formula; space group; case; method; remark; result
H/Ge(001)-(2×1) (fully covered apart from the reacting sites); -; "band of the wag of H bonded to B and Ge (mixed with the rock of BH2 bonded to two Ge; twist of BH2 bonded to two Ge; one mode per cell) at the reacting site after the step B2H6(g) → BH3* + BH3(g) (at the two atoms of one dimer (bare Ge and bare Ge)), A_cell = 2.6 nm²"; GGA-PBEsol; the product may have lower forms; harmonic wavenumber 350 cm-1
rutile SnO2; P42/mnm; C on O's site, net spin 1 μB at charge +5 and 0 μB at charge +4, in a metastable form at charge +5; DD-r²SCAN; "it has rearranged away from the named sites; one charge is never the lowest (negative U); the same atoms are lower as another defect; a lower electronic state was found; an unsure charge correction; such values missed their lab check"; emission width at 0 K (electron capture at charge +5) 0.41 eV
Si0.5Ge0.5(100)-2×1 passivated with one chlorine atom per dimer atom; -; one impact of a neutral 25 eV Xe atom, straight down the normal, aimed 0.53 Å off the Cl atom sitting 2.0 Å above the top and 1.22 Å off the Ge atom at the top, slab at 0 K, depth measured downward from the host's highest atom, negative above; r²SCAN molecular dynamics; "the slab is thin for this impact; one trajectory, not a mean"; "depth of the projectile (at 1.3 fs) -6.06 Å; depth of the projectile (at 11.6 fs) -5.44 Å; depth of the projectile (at 22.3 fs) -4.79 Å; depth of the projectile (at 33.4 fs) -4.14 Å; depth of the projectile (at 46.2 fs) -3.51 Å; depth of the projectile (at 67.8 fs) -2.89 Å"
HfS2 (P-3m1) with V on 2.08% of the Hf sites (3.1×10²⁰ cm⁻³); -; bulk layered crystal, periodic array of neutral dopants, at the undoped r2SCAN+rVV10 lattice, no spin-orbit coupling; r²SCAN on r²SCAN+rVV10 geometries; not checked against measurements; "band velocity relative to the undoped band's (corrected for the array's band folding, conduction band, at the level that one electron per dopant would reach) 0.99; spectral weight kept by the unfolded band (conduction band, at the level that one electron per dopant would reach) 86 %; share of the band on V (conduction band, at the level that one electron per dopant would reach) 1.8 %; share of the band on the replaced atom before doping (conduction band, at the level that one electron per dopant would reach) 1.7 %"